DFT results

Li2SrSnTe4 [I-42m] was studied in r²SCAN, where its electron effective mass m* equals 0.32 m_0.
Within GGA-PBEsol, MgZn2Se3 [P31m] is found to have an electron effective mass m* of 0.12 m_0.
CsAuBr6 [R-3] was studied in r²SCAN (remark: doubtful), where its electron effective mass m* equals 1.71 m_0.
Within GGA-PBEsol, Ag3TaSe4 [P-43m] is found to have an electron effective mass m* of 0.45 m_0.
Within DFT-LDA, Cs3BO3 [P63/m] is found to have an electron effective mass m* of 0.77 m_0.
Within GGA-PBEsol, BaCaBi2O4I2 [Amm2] is found to have an electron effective mass m* of 0.57 m_0.
Within r²SCAN, Al2S2Se [Imm2] is found to have an electron effective mass m* of 0.40 m_0.
NaScCuAgCl6 [R3] was studied in BEEF-vdW (remark: doubtful), where its electron effective mass m* equals 3.17 m_0.
Within r²SCAN, Rb2ZrClI3Br2 [Cm] (remark: doubtful) is found to have an electron effective mass m* of 1.53 m_0.
Zn6Se5S [P31m] was studied in GGA-PBEsol, where its electron effective mass m* equals 0.11 m_0.
In2SiGeS6 [Cm] was studied in HSE06+D3(BJ), where its electron effective mass m* equals 0.40 m_0.
Sc2MgO4 [R3m] was studied in r²SCAN-L, where its electron effective mass m* equals 0.84 m_0.
LaLi2InO4 [P-3m1] was studied in rev-vdW-DF2, where its electron effective mass m* equals 0.38 m_0.
CaZn4Te5 [I-4m2] was studied in DFT-LDA, where its electron effective mass m* equals 0.11 m_0.
Within vdW-DF3-opt1, H5NI2 [Imm2] is found to have an electron effective mass m* of 0.31 m_0.
Within r²SCAN+D3(BJ), Sr2ZrPdO6 [Fm-3m] (remark: doubtful) is found to have an electron effective mass m* of 0.39 m_0.